Calculated properties

[r²SCAN] VRuRhZn in F-43m, cubic: nearest-neighbour Ru–Zn distance = 2.58 Å, nearest-neighbour V–Rh distance = 2.58 Å
[r²SCAN] Rb4PbO4 in P-1, triclinic: nearest-neighbour Pb–O distance = 2.08 Å, nearest-neighbour Rb–O distance = 2.74 Å
[r²SCAN] TiNb2 in I4/mmm, tetragonal: Nb–Nb nearest-neighbor distance = 2.79 Å, nearest-neighbour Ti–Nb distance = 2.87 Å
[r²SCAN] RhPd14Pt in Amm2, orthorhombic: Pd–Pd nearest-neighbor distance = 2.75 Å, nearest-neighbour Rh–Pd distance = 2.75 Å, nearest-neighbour Pd–Pt distance = 2.76 Å
[r²SCAN] GdCu5 in P6/mmm: Cu–Cu nearest-neighbor distance = 2.48 Å, nearest-neighbour Gd–Cu distance = 2.90 Å
[r2SCAN+rVV10] C15H13ClN4O2 in P-1: nearest-neighbour C–Cl distance = 1.73 Å
[r²SCAN] FeRh4Pt in P4/mmm, tetragonal: nearest-neighbour Fe–Rh distance = 2.60 Å, Rh–Rh nearest-neighbor distance = 2.70 Å, Pt–Pt nearest-neighbor distance = 2.71 Å
[r²SCAN] Hf2NiSi2 in C2/m, monoclinic: nearest-neighbour Ni–Si distance = 2.25 Å, nearest-neighbour Hf–Si distance = 2.68 Å
[r²SCAN] CaPt2Al3 in C2/m, monoclinic: nearest-neighbour Pt–Al distance = 2.44 Å, nearest-neighbour Ca–Pt distance = 3.06 Å, nearest-neighbour Ca–Al distance = 3.17 Å
[r²SCAN] Tm2O3 in C2/m: nearest-neighbour Tm–O distance = 2.14 Å
[r²SCAN] SrMg2Sn4 in C2/c, monoclinic: nearest-neighbour Mg–Sn distance = 2.97 Å, Sn–Sn nearest-neighbor distance = 2.99 Å, nearest-neighbour Sr–Sn distance = 3.39 Å
[r²SCAN] Pd5Zn2 in C2/c, monoclinic: nearest-neighbour Pd–Zn distance = 2.59 Å
[r2SCAN+rVV10] Au2Se in Pn-3m, cubic: nearest-neighbour Au–Se distance = 2.38 Å
[r2SCAN+rVV10] La7PdCl12 in P-1, triclinic: nearest-neighbour La–Pd distance = 2.65 Å, nearest-neighbour La–Cl distance = 2.82 Å
[r²SCAN] Sc3Te in P21/m, monoclinic: nearest-neighbour Sc–Te distance = 2.94 Å
[r2SCAN+rVV10] Tl2HgIn2Cl6 in P-1, triclinic: nearest-neighbour In–Cl distance = 2.47 Å, nearest-neighbour Tl–Cl distance = 3.09 Å, nearest-neighbour Tl–Hg distance = 3.35 Å
[r²SCAN] GdZnGa in P63/mmc, hexagonal: nearest-neighbour Zn–Ga distance = 2.54 Å, nearest-neighbour Gd–Ga distance = 3.13 Å
[r2SCAN+U] NiAsO2 in R-3m: nearest-neighbour As–O distance = 1.88 Å, nearest-neighbour Ni–O distance = 2.04 Å
[r2SCAN+rVV10] BaYbPBr in R3m, rhombohedral: nearest-neighbour Yb–P distance = 2.82 Å, nearest-neighbour Ba–P distance = 3.12 Å, nearest-neighbour Yb–Br distance = 3.15 Å
[r²SCAN] Y6ReO12 in R-3, rhombohedral: nearest-neighbour Re–O distance = 1.94 Å, nearest-neighbour Y–O distance = 2.19 Å
[r2SCAN+U] Cu9Ta16O48 in Fmmm, orthorhombic: nearest-neighbour Ta–O distance = 1.92 Å, nearest-neighbour Cu–O distance = 1.98 Å
[r2SCAN+rVV10] K3Pr2SmSe6 in C2/m, monoclinic: nearest-neighbour Sm–Se distance = 2.94 Å, nearest-neighbour Pr–Se distance = 2.99 Å, nearest-neighbour K–Se distance = 3.28 Å
[r²SCAN] Rb2LaReN4 in I-4: nearest-neighbour Re–N distance = 1.82 Å, nearest-neighbour La–N distance = 2.36 Å, nearest-neighbour Rb–N distance = 2.90 Å
[r²SCAN] Nb2VB6 in P6/mmm, hexagonal: B–B nearest-neighbor distance = 1.77 Å, nearest-neighbour V–B distance = 2.31 Å, nearest-neighbour Nb–B distance = 2.43 Å